First-principles data

According to HISS, oxygen vacancy with incorporated sulfur near the interface between amorphous HfO₂ and the amorphous SiO₂ beneath it (distance from interface 1 into the amorphous HfO₂: 0.3 Å) (remark: one site in one model; a metastable level in HSE06; includes a wider rearrangement of the stack; an unsure charge correction; the same calculation in HSE06 missed its lab check) has a (+3/+2) charge transition level above the a-HfO₂ VBM of 1.54 eV. At the HSE06 level, an O vacancy near the interface of amorphous HfO2 on amorphous Al2O3 (0.1 Å into the amorphous Al2O3 from interface 1) (remark: one site in one model; one charge is only metastable; the glass itself may hold the carrier; the defect moves or rebonds away from this site; a nearby site is lower; a lower state of another sort isn't counted; a lower structure may be missing; this method missed its lab check) shows a (+2/+1) charge transition level above the a-HfO₂ VBM of 5.86 eV.